Calculated properties

isolated Al⁰–Ar⁰ atom pair, lowest state found, referenced to the free atoms; scalar-relativistic PBE0 (remark: not checked against measurements); interaction energy (0.4 Å apart): 1132.9 eV; interaction energy (0.45 Å apart): 825.9 eV; interaction energy (0.5 Å apart): 610.7 eV; interaction energy (0.6 Å apart): 355.9 eV; interaction energy (0.7 Å apart): 224.5 eV; interaction energy (0.8 Å apart): 151.3 eV
isolated Ar⁰–Rh⁰ atom pair, lowest state found, referenced to the free atoms; scalar-relativistic Hartree-Fock (remark: not checked against measurements); interaction energy (2 Å apart): 3.029 eV; interaction energy (2.2 Å apart): 1.538 eV; interaction energy (2.4 Å apart): 0.843 eV; interaction energy (2.6 Å apart): 0.502 eV; interaction energy (2.8 Å apart): 0.321 eV; interaction energy (3 Å apart): 0.213 eV
an isolated pair of neutral H and Bi atoms, lowest electronic state found, relative to the separate atoms; scalar-relativistic PBE0 (remark: not checked against measurements); interaction energy (0.07 Å apart): 8885.9 eV; interaction energy (0.1 Å apart): 5054.6 eV; interaction energy (0.125 Å apart): 3444.5 eV; interaction energy (0.15 Å apart): 2452.5 eV; interaction energy (0.2 Å apart): 1369.8 eV; interaction energy (0.25 Å apart): 851.5 eV
isolated Cr⁰–Ba⁰ atom pair, lowest state found, referenced to the free atoms; scalar-relativistic LDA (remark: not checked against measurements); interaction energy (2.2 Å apart): -0.224 eV; interaction energy (2.4 Å apart): -0.552 eV; interaction energy (2.6 Å apart): -0.650 eV; interaction energy (2.8 Å apart): -0.936 eV
isolated S⁰–Kr⁰ atom pair, lowest state found, referenced to the free atoms; scalar-relativistic Hartree-Fock (remark: not checked against measurements); interaction energy (1.1 Å apart): 81.24 eV; interaction energy (1.2 Å apart): 53.95 eV; interaction energy (1.3 Å apart): 35.72 eV; interaction energy (1.4 Å apart): 23.71 eV; interaction energy (1.5 Å apart): 15.87 eV; interaction energy (1.6 Å apart): 10.79 eV
isolated Na⁰–Sr⁰ atom pair, lowest state found, referenced to the free atoms; scalar-relativistic Hartree-Fock (remark: not checked against measurements); interaction energy (1.1 Å apart): 61.17 eV; interaction energy (1.2 Å apart): 43.99 eV; interaction energy (1.3 Å apart): 31.69 eV; interaction energy (1.4 Å apart): 22.91 eV; interaction energy (1.5 Å apart): 16.71 eV; interaction energy (1.6 Å apart): 12.36 eV
an isolated pair of neutral Mg and Y atoms, lowest electronic state found, relative to the separate atoms; scalar-relativistic ωB97M-V (remark: not checked against measurements); interaction energy (0.2 Å apart): 8861.2 eV; interaction energy (0.25 Å apart): 5514.1 eV; interaction energy (0.3 Å apart): 3594.9 eV; interaction energy (0.35 Å apart): 2457.5 eV; interaction energy (0.4 Å apart): 1755.4 eV; interaction energy (0.45 Å apart): 1297.9 eV
isolated O⁰–Mn⁰ atom pair, lowest state found, referenced to the free atoms; scalar-relativistic LDA (remark: not checked against measurements); interaction energy (0.125 Å apart): 9814.2 eV; interaction energy (0.15 Å apart): 7130.3 eV; interaction energy (0.2 Å apart): 4067.5 eV; interaction energy (0.25 Å apart): 2510.4 eV; interaction energy (0.3 Å apart): 1657.5 eV; interaction energy (0.35 Å apart): 1154.1 eV